Simulation summary

Formula & Method & Remark & Result \\
\hline
W monomer on Cu(111) with a quarter of the first-layer atoms replaced by Ta & PBEsol & not checked against measurements; the adatom is metastable, as it's lower once it enters or rearranges the surface; it may sink or react before it hops; the adatom is partly embedded, or the surface buckles under it; the added element's arrangement is assumed & lowest-barrier direction's hop activation energy 0.545 eV; exchange diffusion barrier with a surface atom 0.961 eV \\
gas-phase dissociative electron attachment e⁻ + LaCl2(NHtBu) → LaCl(NHtBu)⁻ (rearranged) + Cl & CCSD(T)//ωB97X-D3(BJ) & not checked against measurements & 0 K thermochemical limit for the reaction 4.19 eV \\